When Si on As's site in Cd3(AsO4)2 in P21/c (site 4e at 0.08 0.64 0.89, in the growth that favours it most) is calculated with r²SCAN with HSE06 band edges (remark: further charges may be stable), the formation energy with Fermi level at valence band top (charge 0) is 1.57 eV and the formation energy with Fermi level at valence band top (charge -1) is 3.21 eV.
When the point defect Cl<sub>O</sub> in tellurite (TeO<sub>2</sub>) (Wyckoff 8c, x = 0.21, y = 0.08, z = 0.67, in the chemical potential limit that most favors the defect) is calculated with r²SCAN+rVV10 with HSE06 band edges, the formation energy with Fermi level at valence band top (charge +1) is -0.51 eV, the formation energy with Fermi level at valence band top (charge 0) is 2.27 eV and the formation energy with Fermi level at valence band top (charge -1) is 4.79 eV.
We ran r²SCAN with HSE06 band edges on O vacancy in Sc2(SeO3)2(SeO4) in P21/c (site 4e at 0.27 0.72 0.88, in equilibrium with the phases into which the crystal would decompose) (remark: further charges may be stable; From another starting structure this defect rearranged the whole cell, so a lower form exists, its energies are upper limits, and its levels may be wrong) and found that its formation energy with Fermi level at valence band top (charge +1) is -0.10 eV and its formation energy with Fermi level at valence band top (charge 0) is 0.62 eV.
When the point defect Re<sub>Mo</sub> in MoSeS in P-6m2 (1d position, fractional coordinates 1/3, 2/3, 0.5, growth conditions that best promote this defect) is calculated with r²SCAN+rVV10 with HSE06 band edges (remark: further charges may be stable), the formation energy with Fermi level at valence band top (charge +1) is -0.35 eV and the formation energy with Fermi level at valence band top (charge 0) is 0.58 eV.